hybrid DFT (HSE06) run on wurtzite aluminium nitride, Zr_Al-Si_Al complex, charge state 0, total spin 1, approximate point group C1 finished: net spin on all the Al atoms = 0.43 electrons, net spin on all the N atoms = 0.48 electrons, net spin on all the Si atoms = 0.03 electrons, net spin on all the Zr atoms = 1.06 electrons
PBEsol on HSE06 geometries run on alpha-Al2O3 (R-3c), Ca on Al's site next to Zr on Al's site, charge +2, spin 1, about C1 symmetry finished: net spin on all the Al atoms = -0.01 electrons, net spin on all the Ca atoms = 0.03 electrons, net spin on all the O atoms = 1.98 electrons, net spin on all the Zr atoms = 0.00 electrons